- cubic yttrium(III) oxide, Al_{Y}-H_{i} complex, global-minimum configuration found for each charge state: DFT-r2SCAN (remark: the pair may not be bound; not checked against measurements) relaxation volume (charge -1, Fermi level at the valence band top) -11.9 Å³, relaxation volume (charge -1, Fermi level at the conduction band bottom) -16.3 Å³, slope of the formation energy with tensile biaxial strain in the (001) plane (charge -1, Fermi level at the valence band top, minimum over orientations) 86 meV/%, slope of the formation energy with tensile biaxial strain in the (001) plane (charge -1, Fermi level at the valence band top, maximum over orientations) 126 meV/%, slope of the formation energy with tensile strain under uniaxial stress along [110] (charge -1, Fermi level at the valence band top, minimum over orientations) 23 meV/%, slope of the formation energy with tensile strain under uniaxial stress along [110] (charge -1, Fermi level at the valence band top, maximum over orientations) 79 meV/%
- amorphous phase of In-Ga-Zn-O with 1:4:1 cation stoichiometry, O atom (bonded to 3 Ga at 1.88 to 1.96 Å), defect-free, melt-quenched sample 2: LAK on r2SCAN geometries (remark: such values missed their lab check; a learned potential made the glass) quadrupole coupling C_Q of ¹⁷O 5.70 MHz
- single Br-for-Mo substitution in the uppermost atomic plane of Mo(110), Br displaced from the lattice site after relaxation: rev-vdW-DF2 (remark: this method missed its lab check on pure metals) substitution energy (Br taken from gaseous HBr minus ½ H2, Mo returned to solid Mo) -1.32 eV, segregation energy (from the like site 4.4 Å deep, negative if this site is favored) -4.64 eV
- (110) face of rutile TiO2 without adsorbates, reaction Ti* + ZrCl4(g) → [1 Zr in Ti's place]* + TiCl4(g) at a top Ti atom (originally bonded to 5 O), 1.15 nm² slab cell: RPBE//r2SCAN+rVV10 (remark: not checked against measurements; sensitive to the slab's thickness) reaction energy of the conversion 0.37 eV
- bare TiN(100), reaction RuO4 → RuO3* + O* at a full inhibitor layer of CF3COOH (bound by CF3COOH → C2O2F3* + ½ H2; 5.6 per nm²), less one molecule per cell,, 1.78 nm² cell: r2SCAN+rVV10 Bader charge of the reacting Ti atom at the transition state 1.98 e, Bader charge of the reacting Ru atom at the transition state 1.52 e, Bader charge of the reacting O atom at the transition state -0.92 e
- β-Si3N4(0001) surface with 6.0 NH2/nm² and 6.0 NH/nm², reaction N-H* + SiH2(NHtBu)2 → N-SiH(NHtBu)2* + H2 (first ligand exchange), A_cell = 1.50 nm²: RPBE//r2SCAN+rVV10 (remark: r2SCAN+rVV10 missed its lab check on barriers; a higher saddle may lie on the way) activation barrier (from the adsorbed state) 1.74 eV, transition-state energy (relative to the separated reactants) 2.10 eV, reverse barrier (from the adsorbed products) 1.79 eV, overall barrier (largest rise from any state to a later one, desorption included) 2.10 eV
- adsorbate-free GaP(110), reaction SiH4(g) → SiH3* + H* (dissociative adsorption; SiH3 goes to the P atom and H to the Ga atom) at two bonded surface atoms (bare Ga and bare P), A_cell = 1.25 nm²: RPBE//r2SCAN+rVV10 (remark: not checked against measurements) adsorption energy before reaction (negative if bound) 0.12 eV, reaction energy (from the separated reactants to the product) -0.20 eV
- amorphous In-Ga-Zn oxide (In:Ga:Zn = 10:1:1), O atom (bonded to 4 In; 3.93 Å from the defect) at an O vacancy (charge 0; the missing O was bonded to 4 In; nearest metals In at 2.0 Å, In at 2.0 Å, In at 2.5 Å, In at 3.0 Å and Zn at 3.4 Å): DFT-r2SCAN (remark: such values missed their lab check; a learned potential made the glass; it may ionize in a larger cell) quadrupole coupling C_Q of ¹⁷O -2.06 MHz, field-gradient asymmetry η 0.79
- gas-phase ion-pair formation e⁻ + MoCp2H2 → MoCp2H⁺ + H⁻ + e⁻: B2GP-PLYP-D3(BJ)//ωB97X-D3(BJ) (remark: not checked against measurements) thermochemical threshold energy at 0 K 8.46 eV
- Ir lattice-matched in-plane to an W(100) substrate: rev-vdW-DF2 (remark: the same calculation in r2SCAN+rVV10 missed its lab check on wetting) energy per atom to add monolayer 1 from the unstrained bulk metal (negative if it wets) -0.97 eV, energy per atom to add monolayer 2 from the unstrained bulk metal 0.78 eV, energy per atom to add monolayer 3 from the unstrained bulk metal 0.52 eV, change in surface energy from the first monolayer, against the bulk metal -1.54 J/m², binding energy per atom of the first monolayer against free atoms (positive if bound) 8.68 eV, energy per atom to bury the first monolayer under the substrate's top layer 1.30 eV
- bare TiSi2 (C54) (001), reaction [C4H7O]* + Ru(tmm)(CO)3 → [C4H7O]Ru(tmm)(CO)2* + CO (Ru(tmm)(CO)3 = tricarbonyl(trimethylenemethane)ruthenium) at a full inhibitor layer of butanal (bound by butanal → C4H7O* + H*; 3.8 per nm²), 1.57 nm² supercell, gas pressure 10 Pa: transition-state theory on optB88-vdW//r2SCAN+rVV10 (remark: not checked against measurements; from a constrained structure, not a true saddle; the constraint may raise the top; the slab has a lower form; with estimated vibrations) log10 of the net rate per site in s⁻¹, ignoring competing reactions (150 °C) -22.2, log10 of the net rate per site in s⁻¹, ignoring competing reactions (250 °C) -18.4, log10 of the net rate per site in s⁻¹, ignoring competing reactions (350 °C) -15.8
- NH2 on the (111) surface of iridium precovered with 9.7 fluorine atoms per nm², slab cell with a surface area of 1.03 nm²: RPBE//rev-vdW-DF2 (remark: the same calculation in rev-vdW-DF2 missed its lab check on clean surfaces) formation energy (against NH3(g) and H2(g)) -0.36 eV, change in adsorption energy from the clean surface (positive if weaker) -0.44 eV
- H-terminated Si(100)-(2×1) (one H per dimer atom), surface Si atom (bonded to 3 Si, and to Ir of the adsorbate; 0.2 Å above the adsorbate-free surface's top heavy atom) beside the adsorbed product of the step Si-H* + Ir(acac)3 → Si-Ir(acac)2* + Hacac, surface concentration Γ = 0.85 nm⁻²: PBEsol ΔSCF on r2SCAN+rVV10 geometries (remark: its lab check passed, but had no case like this; the product may have lower forms) core-level Si 2p3/2 binding energy (from the vacuum level of the adsorbate-free surface, calibrated to one measured line) 104.41 eV, core-level Si 2p3/2 binding-energy shift (relative to the substrate's own line) 0.42 eV
- Y/Ta-codoped Hf0.5Zr0.5O2 in the antipolar Pbca phase, 3.12 cation% Y and 3.12 cation% Ta, fully relaxed Hf15Zr15YTaO64 supercell, one special quasi-random structure: DFT-r2SCAN (remark: not checked against measurements) shortest edge of the pseudocubic cell 5.031 Å, middle edge of the pseudocubic cell 5.085 Å, longest edge of the pseudocubic cell 5.251 Å
- YMgCu4 in F-43m, No. 216: RPBE (remark: not checked against measurements) ballistic conductance per area (across the (001) plane) 0.520 ×10¹⁵ S/m², ballistic conductance per area (across the (110) plane) 0.576 ×10¹⁵ S/m², ballistic conductance per area (across the (111) plane) 0.579 ×10¹⁵ S/m², ballistic conductance per area (mean over all planes) 0.561 ×10¹⁵ S/m²
- KCu4As2 in R-3m, No. 166, r2SCAN-relaxed structure: LAK ballistic conductance per area (across the (0001) plane) 0.0255 ×10¹⁵ S/m², ballistic conductance per area (across the (10-10) plane) 0.459 ×10¹⁵ S/m², ballistic conductance per area (across the (11-20) plane) 0.434 ×10¹⁵ S/m², ballistic conductance per area (across the (10-11) plane) 0.454 ×10¹⁵ S/m²